Computed values

Ti<sub>3</sub>Cd in #194 was studied in HSE03, where its volume equals 17.8 A^3/atom.
Ga6AsSb5 in P3m1 was studied in PET-OMAD-S (machine-learned potential) (remark: without LO-TO splitting), where its highest phonon wavenumber at q = 0 (without LO–TO splitting) equals 243 cm⁻¹.